crystal & symmetry & case & theory & remark & result \\
\hline
(11$\bar{2}$0)-oriented rhombohedral SrCaPtAl surface & R3m & 10.8 Å slab & TM & - & near-Fermi-level density of states (DOS, window half-width ≈ 0.2 eV) 0.809 states/eV per atom \\
seligmannite (CuPbAsS$_{3}$) & - & neutral $\mathrm{v_{As}}$ (site 2 of 2), cell size N$_{atoms}$ = 24 & DFT-r2SCAN & doubtful: the moment doesn't fit the electron count, so bands are partly filled on this k-mesh & total magnetization of the cell 2.1 μ_B; largest local spin magnetic moment μ$_{spin}$ 0.297 μ_B \\
monoclinic SrCuMnTe$_{3}$ & P2$_{1}$/m & - & DFT-HSE06 & - & largest local spin magnetic moment μ$_{spin}$ 4.346 μ_B \\
(11$\bar{2}$0)-oriented rhombohedral La$_{2}$RuSi surface & R3m & 8.4 Å slab & r2SCAN+SOC & - & near-Fermi-level density of states (DOS, window half-width ≈ 0.2 eV) 1.051 states/eV per atom \\
SrIn2SnO6 & - & (11-20) film, about 11 Å thick (on the ordered crystal's own axes) & DFT-HSE06 & - & EA 4.21 eV \\
MoPt4 & C2/m & Zn substituting for Pt, 1 in 24 & OFR2 & doubtful: it includes the strain energy of another functional's geometry & substitutional energy -0.57 eV \\
hexagonal Pd$_{6}$SiSb$_{2}$ & P$\bar{6}$2m & - & MVS & - & calculated electronic band gap 0.00 eV \\
tetragonal ordered Mg$_{0.5}$Hg$_{0.5}$S & I$\bar{4}$2d & $\mathrm{As_{S}}$, site fraction 1/16 & r2SCAN+rVV10 & - & substitutional energy 2.60 eV \\
hexagonal ZrCo$_{6}$Si$_{6}$ & P6/mmm & - & DFT-r2SCAN & doubtful: it includes the strain energy of another functional's geometry & E$_{form}$ -0.47 eV per atom \\
(10$\bar{1}$0)-oriented hexagonal MgNi$_{2}$In surface & P6$_{3}$/mmc & 11.1 Å slab & DFT-HSE06 & - & calculated electronic band gap 0.00 eV \\
rhombohedral PbCd$_{5}$Se$_{6}$ & R3 & neutral $\mathrm{v_{Se}}$ (site 3 of 4), cell size N$_{atoms}$ = 24 & r2SCAN+rVV10 & - & calculated widest band gap in the vicinity of the Fermi level 1.075 eV; calculated HOMO-LUMO energy gap ΔE$_{HL}$ 1.075 eV \\
cubic La$_{2}$Hf$_{3}$O$_{9}$ & I23 & vanadium-for-Hf substitution, site fraction 1/6 & GW (G0W0@r2SCAN) & - & calculated widest band gap in the vicinity of the Fermi level 2.265 eV; calculated HOMO-LUMO energy gap ΔE$_{HL}$ 1.999 eV \\
Ta2WVS8 & Imm2 & - & r2SCAN+D3(BJ) & - & a-axis length 3.247 angstrom; b-axis lattice constant 24.36 angstrom; cell parameter along the c axis 5.639 angstrom \\
(101)-oriented tetragonal Rb$_{2}$TeAt$_{6}$ surface & I4/m & 6.7 Å slab & MS1 & doubtful: it includes the strain energy of another functional's geometry & E$_{surf}$ 0.05 J m-2 \\
orthorhombic Cu$_{2}$HgGeSe$_{2}$Te$_{2}$ & Fmm2 & - & SevenNet-l3i5 (machine-learned potential) & - & B$_{0}$ 50 GPa \\
(100)-oriented orthorhombic ZrAu$_{3}$ surface & Pmmn & 4.8 Å slab & DFT-r2SCAN & - & E$_{surf}$ 1.14 J m-2 \\
TiVC & I-4m2 & (100) surface, 8.2 Å film & WC & - & near-Fermi-level density of states (DOS, window half-width ≈ 0.2 eV) 0.700 states/eV per atom \\
AuCu2Zn & Pmm2 & (110) surface, 6.5 Å film & DFT-PBEsol & - & E$_{surf}$ 1.22 J m-2 \\
hexagonal Mo$_{2}$CSi & P$\bar{6}$m2 & $\mathrm{Nb_{Mo}}$, site fraction 1/18 & DFT-PBEsol & - & substitutional energy -0.23 eV \\
(110)-oriented cubic Cs$_{2}$KIrF$_{6}$ surface & Fm$\bar{3}$m & 9.6 Å slab & DFT-r2SCAN & - & EA 1.65 eV \\
rhombohedral Sc$_{2}$ZrN$_{2}$ & R$\bar{3}$m & $\mathrm{Hf_{Sc}}$, site fraction 1/14 & DFT-r2SCAN & - & near-Fermi-level density of states (DOS, window half-width ≈ 0.4 eV) 0.515 states/eV per atom \\
monoclinic In$_{6}$GaNAs$_{6}$ & Cm & neutral $\mathrm{v_{In}}$ (site 5 of 6), pure-element reservoirs, 42-atom supercell & DFT-r2SCAN & - & defect formation energy 3.46 eV \\
AlMnY$_3$S$_7$ & P6$_3$, no. 173 & $\mathrm{P_{S}}$ (site 3 of 3), substitution level 1/14 & PBEsol+DMFT & not the ground state & long-time d-shell moment in the paramagnet (maximum over sites) 4.494 μ_B; maximum equal-time d-shell moment 4.554 μ_B \\
berndtite (SnS$_{2}$) & P$\bar{3}$m1 & neutral $\mathrm{H_{i}}$, 27-site supercell, μ_S at the S-rich limit & optB88-vdW & doubtful: it includes the strain energy of another functional's geometry & defect formation energy 0.78 eV \\